Formula & Space group & Case & Theory & Remark & Result \\
\hline
TaN(001)/a-Al2O3/TaN(001) MIM structure with 4.8 added oxygen atoms per nm² & - & O atom (bonded to 3 Al at 1.80 to 1.82 Å; 5.2 Å from the defect's centre; 3.8 Å into the amorphous Al2O3 from the electrode's outer plane) at an O vacancy (2.0 Å into the amorphous Al2O3 from the electrode's outer plane) in a stack & r²SCAN ΔSCF & atoms' shifts narrowly missed their lab check; one small model of the interface; the stack has a lower, rebuilt form; includes a wider rearrangement of the stack & core-level O 1s binding-energy shift (relative to the same atom without the defect) 0.05 eV \\
silylated SiO2 (α-cristobalite, (101) face) with 2.4 –OSi(CH₃)₃ and 2.4 residual OH per nm² & - & O atom (in CH2O; bonded to C, and to Si of the surface; accepting an H bond from O) of reacted HCHO (turned into C2H5O (with CH3 from the slab, on Si)), at a coverage of 0.61/nm² & PBEsol ΔSCF on r²SCAN+rVV10 geometries & not checked against measurements; one of several forms of this termination; other products may be lower & core-level O 1s binding-energy shift (relative to O bonded to C in gaseous HCHO) -2.37 eV \\
amorphous indium zinc oxide with an atomic In:Zn ratio of 1:2 & - & O atom (neighbours Zn at 2.04 Å (which has 4 O), Zn at 2.09 Å (4 O), In at 2.11 Å (5 O), In at 2.15 Å (6 O)), melt-quench model no. 3, without defects & HSE06 ΔSCF on r²SCAN geometries & not checked against measurements; a learned potential made the glass & core-level O 1s binding-energy shift (relative to its element's mean in the defect-free film) 0.10 eV \\
Si3N4(10-10) (β phase, NH2: 4.5 nm⁻², NH: 4.5 nm⁻²) & - & O atom (in CHO2; bonded to C, and to Si of the surface) of the adsorbed product of the step NH2* + HCOOH → O2CH* + NH3, at a coverage of 0.76/nm² & HSE06 ΔSCF on r²SCAN+rVV10 geometries & not checked against measurements; the product may have lower forms & core-level O 1s binding-energy shift (relative to O bonded to C in gaseous HCOOH) -1.67 eV \\
non-crystalline In–Ga–Zn oxide with [In]:[Ga]:[Zn] = 1:4:1 & - & O atom (neighbours Ga at 1.87 Å (which has 4 O), In at 2.11 Å (5 O), In at 2.22 Å (5 O); 2.62 Å from the defect) at an O vacancy holding one H (charge +1; as H on metal; the missing O was bonded to 1 In and 2 Ga; nearest metals Ga at 1.8 Å, Ga at 1.9 Å, In at 2.4 Å, Ga at 3.2 Å and Ga at 3.5 Å) & HSE06 ΔSCF on r²SCAN geometries & not checked against measurements; a learned potential made the glass; without the cell's charged background, about 0.2 eV higher per unit of positive charge & core-level O 1s binding-energy shift (relative to its element's mean in the defect-free film) 0.24 eV \\
non-crystalline In–Ga–Zn oxide with [In]:[Ga]:[Zn] = 2:3:1 & - & O atom (neighbours Ga at 1.83 Å (which has 4 O), In at 2.07 Å (6 O), In at 2.19 Å (5 O)), melt-quench model no. 6, without defects & LAK ΔSCF on r²SCAN geometries & not checked against measurements; a learned potential made the glass & core-level O 1s binding-energy shift (relative to its element's mean in the defect-free film) -0.02 eV \\
non-crystalline In–Ga–Zn oxide with [In]:[Ga]:[Zn] = 10:1:1 & - & O atom (neighbours Zn at 2.05 Å (which has 4 O), In at 2.21 Å (5 O), In at 2.22 Å (5 O), In at 2.27 Å (5 O); 1.64 Å from the defect) at an O vacancy (charge +2; the missing O was bonded to 2 In and 1 Zn; nearest metals Zn at 1.9 Å, In at 2.2 Å, In at 2.3 Å, In at 3.2 Å and In at 3.5 Å) & HSE06 ΔSCF on r²SCAN geometries & not checked against measurements; a learned potential made the glass; without the cell's charged background, about 0.2 eV higher per unit of positive charge & core-level O 1s binding-energy shift (relative to its element's mean in the defect-free film) 0.60 eV \\
α-Al2O3 & R-3c & Re on Al's site, charge +4, atom: O with 1 Re at 1.82 Å and 3 Al at 1.96 to 2.21 Å, 1.8 Å from the defect & PBEsol ΔSCF on r²SCAN geometries & such values missed their lab check; less sure, as charge may have moved towards the hole & core-level O 1s binding-energy shift (relative to the perfect crystal) 2.63 eV \\
non-crystalline In–Ga–Zn oxide with [In]:[Ga]:[Zn] = 1:3:2 & - & O atom (neighbours Zn at 1.84 Å (which has 3 O), Ga at 1.94 Å (5 O), In at 2.19 Å (6 O); 2.63 Å from the defect) at interstitial H (charge -1; as H on metal; nearest metals Zn at 1.8 Å, In at 2.0 Å, Zn at 2.0 Å, Ga at 3.1 Å and Zn at 3.6 Å) & r²SCAN ΔSCF & not checked against measurements; a learned potential made the glass; usually not the lowest form at this charge; includes a lasting rearrangement of the glass; without the cell's charged background, about 0.2 eV higher per unit of positive charge & core-level O 1s binding-energy shift (relative to its element's mean in the defect-free film) -1.01 eV \\
amorphous In-Zn oxide (In:Zn = 5:1) & - & O atom (neighbours In at 2.22 Å (which has 6 O), In at 2.22 Å (5 O), In at 2.25 Å (6 O), In at 2.29 Å (5 O); 2.43 Å from the defect) at an O vacancy (charge +2; the missing O was bonded to 3 In; nearest metals In at 2.3 Å, In at 2.4 Å, In at 2.4 Å, In at 3.2 Å and In at 3.5 Å) & LAK ΔSCF on r²SCAN geometries & not checked against measurements; a learned potential made the glass; without the cell's charged background, about 0.2 eV higher per unit of positive charge & core-level O 1s binding-energy shift (relative to its element's mean in the defect-free film) 0.34 eV \\
hafnium zirconate (HfZrO4) & Pc, #7 & Ta–vacancy defect pair (Ta_Hf–Vac_Zr), polar orthorhombic phase, Hf and Zr in alternate (001) planes, charge -1, atom: O with 1 O at 1.49 Å and 1 Hf at 2.12 Å, 1.7 Å from the defect & r²SCAN ΔSCF & such values missed their lab check & core-level O 1s binding-energy shift (relative to the same site in the perfect crystal) 1.32 eV; core-level O 1s binding-energy shift (relative to the mean over O's sites in the perfect crystal) 1.10 eV; initial-state part of the O 1s shift (relative to the same site in the perfect crystal) 1.10 eV; final-state (screening) part of the O 1s shift (relative to the same site in the perfect crystal) 0.22 eV \\
hydroxylated monoclinic HfO2(-111), with 2.3 terminal OH and 2.3 bridging OH per nm² & - & O atom (bonded to C, and to Hf of the surface; one of 2 alike) of intact adsorbed Cr(CO)6, coverage 0.76 per nm² & HSE06 ΔSCF on r²SCAN+rVV10 geometries & not checked against measurements; a bond of the surface opens & core-level O 1s binding-energy shift (relative to O bonded to C in gaseous Cr(CO)6) -1.73 eV \\
amorphous In-Zn oxide (In:Zn = 2:1) & - & O atom (neighbours Zn at 1.95 Å (which has 5 O), In at 2.10 Å (6 O), In at 2.20 Å (5 O), In at 2.36 Å (6 O); 2.47 Å from the defect) at interstitial H (charge -1; as H on metal; nearest metals Zn at 2.0 Å, In at 2.0 Å, Zn at 2.0 Å, Zn at 2.3 Å and Zn at 3.1 Å) & LAK ΔSCF on r²SCAN geometries & not checked against measurements; a learned potential made the glass; it may ionize in a larger cell; usually not the lowest form at this charge; without the cell's charged background, about 0.2 eV higher per unit of positive charge & core-level O 1s binding-energy shift (relative to its element's mean in the defect-free film) -0.53 eV \\
β-phase Ga2O3(-201) with an amorphous Al2O3 overlayer & - & O atom (bonded to 3 Al at 1.77 to 1.83 Å; 4.0 Å from the defect's centre; 3.0 Å into the amorphous Al2O3 from the interface) at an O vacancy (charge +2; 2.6 Å into the amorphous Al2O3 from the interface) in a stack & r²SCAN ΔSCF on HSE06 geometries & atoms' shifts narrowly missed their lab check; one small model of the interface; the glass has partly ordered; includes a wider rearrangement of the stack & core-level O 1s binding-energy shift (relative to the same atom without the defect) 1.56 eV \\
amorphous indium gallium oxide with an atomic In:Ga ratio of 1:1 & - & O atom (neighbours Ga at 1.83 Å (which has 3 O), Ga at 1.86 Å (4 O), In at 2.31 Å (6 O); 2.58 Å from the defect) at an O vacancy holding one H (charge -1; as H on metal; the missing O was bonded to 1 In and 2 Ga; nearest metals Ga at 1.7 Å, In at 2.0 Å, Ga at 3.0 Å, Ga at 3.5 Å and Ga at 3.5 Å) & HSE06 ΔSCF on r²SCAN geometries & not checked against measurements; a learned potential made the glass; it may ionize in a larger cell; metals trap two of the electrons, and in HSE06 such forms are almost never as stable as charge +1; includes a lasting rearrangement of the glass; without the cell's charged background, about 0.2 eV higher per unit of positive charge & core-level O 1s binding-energy shift (relative to its element's mean in the defect-free film) 0.59 eV \\
amorphous In-Ga-Zn oxide (In:Ga:Zn = 3:2:1) & - & O atom (neighbours Ga at 2.08 Å (which has 6 O), In at 2.12 Å (6 O), Ga at 2.19 Å (5 O), In at 2.28 Å (6 O); 3.9 Å from the defect) at interstitial H (charge -1; as H on metal; nearest metals Ga at 1.7 Å, Ga at 1.9 Å, Ga at 2.8 Å, Ga at 2.9 Å and In at 3.3 Å) & HSE06 ΔSCF on r²SCAN geometries & not checked against measurements; a learned potential made the glass; usually not the lowest form at this charge; without the cell's charged background, about 0.2 eV higher per unit of positive charge & core-level O 1s binding-energy shift (relative to its element's mean in the defect-free film) -0.71 eV \\
a-Al2O3-coated a-InGaZn4O7 & - & O atom (bonded to 3 Al at 1.80 to 1.90 Å; 1.9 Å from the defect's centre; 3.8 Å into the amorphous Al2O3 from the interface) at an O vacancy (charge +2; 5.1 Å into the amorphous Al2O3 from the interface) in a stack & PBEsol ΔSCF on HSE06 geometries & atoms' shifts narrowly missed their lab check; one small model of the interface; includes a wider rearrangement of the stack & core-level O 1s binding-energy shift (relative to the mean line inside the amorphous Al2O3 without the defect) 1.88 eV; initial-state part of the O 1s shift (relative to the mean line inside the amorphous Al2O3 without the defect) 1.91 eV; final-state (screening) part of the O 1s shift (relative to the mean line inside the amorphous Al2O3 without the defect) -0.03 eV \\
a-Al2O3-coated a-InGa3Zn2O8 & - & O atom (bonded to 1 H at 1.00 Å, 1 Ga at 1.84 Å and 1 Zn at 2.02 Å; bonded to the added H; 0.7 Å into the amorphous InGa3Zn2O8 from the interface) at N on O's site with added H (charge +4; spin moment 2 μB; 0.4 Å into the amorphous InGa3Zn2O8 from the interface) in a stack & PBEsol ΔSCF on HSE06 geometries & atoms' shifts narrowly missed their lab check; one small model of the interface; the mean of any spin-split line; includes a wider rearrangement of the stack; an unsure alignment & core-level O 1s binding-energy shift (relative to the mean line inside the amorphous InGa3Zn2O8 without the defect) 1.61 eV \\
hydroxylated hexagonal La2O3(0001) with a surface OH concentration of 10.0 × 10¹⁴ cm⁻² & - & surface O atom (bonded to H and 2 La, and to Zr of the adsorbate; level with the adsorbate-free surface's top heavy atom) beside the adsorbed product of the step O-H* + O-Zr(NMe2)3* → (O)2Zr(NMe2)2* + HNMe2 (earlier: Zr(NMe2)4 binds at O-H and loses NMe2 as HNMe2), at a coverage of 0.83/nm² & HSE06 ΔSCF on r²SCAN+rVV10 geometries & its lab check passed, but had no case like this; one of several forms of this termination; the surface is metastable, as it has a lower form; the substrate's O line converged slowly; the product may have lower forms; a little less sure, as it converged slowly & core-level O 1s binding-energy shift (relative to the substrate's own line) 2.76 eV \\
a-Al2O3-coated a-SiO2 & - & O atom (bonded to 2 Si at 1.62 Å with an angle of 125°; 2.6 Å from the defect's centre; 1.3 Å into the amorphous SiO2 from the interface) at interstitial H (charge -1; 3.8 Å into the amorphous SiO2 from the interface) in a stack & HSE06 ΔSCF & atoms' shifts narrowly missed their lab check; one small model of the interface; atoms move off their sites; includes this model's interface dipole & core-level O 1s binding-energy shift (relative to the mean line inside the amorphous Al2O3 without the defect) -0.45 eV \\
amorphous ZrO2 on amorphous Al2O3 & - & O atom (bonded to 3 Zr at 2.12 to 2.25 Å; 2.8 Å from the defect's centre; 4.2 Å into the amorphous ZrO2 from the interface) at an O vacancy (charge 0; 5.5 Å into the amorphous ZrO2 from the interface) in a stack & HSE06 ΔSCF & atoms' shifts narrowly missed their lab check; one small model of the interface & core-level O 1s binding-energy shift (relative to the mean line inside the amorphous ZrO2 without the defect) -0.30 eV \\
amorphous indium gallium oxide with an atomic In:Ga ratio of 1:5 & - & O atom (neighbours Ga at 1.88 Å (which has 5 O), Ga at 1.92 Å (5 O), Ga at 1.92 Å (5 O)), melt-quench model no. 7, without defects & HSE06 ΔSCF on r²SCAN geometries & not checked against measurements; a learned potential made the glass & core-level O 1s binding-energy shift (relative to its element's mean in the defect-free film) -0.37 eV \\
amorphous In-Zn oxide (In:Zn = 1:1) & - & hydroxyl's O at interstitial H (charge -1; with two electrons trapped on metals) & r²SCAN ΔSCF & a learned potential made the glass; without the cell's charged background, about 0.2 eV higher per unit of positive charge; most sites may ionize in a larger cell; some sites aren't minima in HSE06; most sites include a lasting rearrangement of the glass; most sites are probably less stable than at charge +1 & core-level O 1s binding-energy shift (relative to its element's mean in the defect-free film, mean over 30 sites) 1.06 eV; core-level O 1s binding-energy shift (relative to its element's mean in the defect-free film, lowest of 30 sites) 0.10 eV; core-level O 1s binding-energy shift (relative to its element's mean in the defect-free film, highest of 30 sites) 1.78 eV; core-level O 1s binding-energy shift (relative to its element's mean in the defect-free film, mean over the 4 sites where it's bonded to 2 In) 0.95 eV; core-level O 1s binding-energy shift (relative to its element's mean in the defect-free film, mean over the 8 sites where it's bonded to 2 In and 1 Zn) 1.08 eV; core-level O 1s binding-energy shift (relative to its element's mean in the defect-free film, mean over the 7 sites where it's bonded to 3 In) 1.33 eV \\
amorphous indium gallium oxide with an atomic In:Ga ratio of 1:2 & - & O atom (neighbours Ga at 1.78 Å (which has 4 O), Ga at 1.84 Å (4 O), In at 2.25 Å (6 O); 3.31 Å from the defect) at an O vacancy holding one H (charge -1; as H on metal; the missing O was bonded to 3 Ga; nearest metals Ga at 2.0 Å, Ga at 2.0 Å, Ga at 2.6 Å, In at 3.2 Å and Ga at 3.3 Å) & LAK ΔSCF on r²SCAN geometries & not checked against measurements; a learned potential made the glass; metals trap two of the electrons, and in HSE06 such forms are almost never as stable as charge +1; without the cell's charged background, about 0.2 eV higher per unit of positive charge & core-level O 1s binding-energy shift (relative to its element's mean in the defect-free film) 0.26 eV \\